When the (110) facet of AlCu4Sc5 (space group P4/mmm, #123) (9.1 Å thick) is calculated with r2SCAN, the density of states within about 0.2 eV of the Fermi level is 0.841 states/eV per atom. When the (10-10) facet of Ni3Ti3Ge2Si (space group P-62m, #189) (16.0 Å thick) is calculated with PBEsol, the surface energy is 2.5 J/m². We ran OFR2 on V2MoIr (space group Fm-3m) and found that its density of states within about 0.4 eV of the Fermi level is 1.141 states/eV per atom. When a cobalt atom occupying a ruthenium lattice site (Co_Ru) in Al4Cu2Ir2Ru (space group C2, #5) (substitution level 1/4) is calculated with PBEsol, the substitution energy is -0.5 eV. We ran MVS on a (001) film of Mg2Sc2Zr (about 11 Å thick (on the ordered crystal's own axes), with Hg for the outermost Mg) and found that its work function is 3.8 eV. When Cd8SeS3Te4 (space group Pm) is calculated with HSE06, the calculated band gap is 0.9 eV. We ran r2SCAN on the (100) facet of Ag2TeS (space group Cmc21, #36) (4.4 Å thick) and found that its mean distance to the nearest neighbour is 2.418 Å, its distance between the film's outermost nuclei is 3.962 Å and its shortest distance between two atoms is 2.393 Å. We ran HSE06 on an aluminum atom occupying a tellurium lattice site (Al_Te) in InSiTe3 (space group P-31m, #162) (substitution level 1/18) (remark: doubtful: it includes the strain energy of another functional's geometry) and found that its substitution energy is 1.9 eV. We ran vdW-DF3-opt2 on the (010) facet of Sn4Au2Pd (space group C2/m, #12) (4.2 Å thick) and found that its density of states within about 0.2 eV of the Fermi level is 0.573 states/eV per atom. When a bismuth atom occupying a germanium lattice site (Bi_Ge) (site 1 of 5) in Sn4Si4C3Ge5 (space group P1, #1) (substitution level 1/10) is calculated with AM05, the density of states within about 0.4 eV of the Fermi level is 0.168 states/eV per atom. When a germanium atom occupying a lithium lattice site (Ge_Li) in ferroelectric NbLiO3 (space group R3c, #161) (substitution level 1/8) is calculated with r2SCAN, the lattice constant a is 5.226 Å, the lattice constant c is 13.85 Å, the mean distance from the doped site to its 6 nearest neighbours is 2.245 Å and the change in volume per atom is 3.252 %. When the (0001) facet of Al3Ti4 (space group P63/m, #176) (9.0 Å thick) is calculated with PET-MAD-S 1.6 (machine-learned potential), the surface energy is 1.8 J/m². When the (010) surface of Li5NBr2 (space group Immm) (9.0 Å film) is calculated with r2SCAN, the calculated band gap is 1.4 eV. When Tl6SI4 (space group P4/mnc) is calculated with AM05, the calculated widest gap near the Fermi level is 1.811 eV and the calculated gap between filled and empty levels is 1.811 eV. As measured, it has a band gap of 2.04 eV. We ran r2SCAN+rVV10 on a two-dimensional crystal of GeBiGaTe4 (space group R3m, #160) (2-layer) and found that its calculated band gap is 0.0 eV. We ran vdW-DF3-opt1 on AlRhHf (space group Pnma, #62) and found that its calculated band gap is 0.0 eV.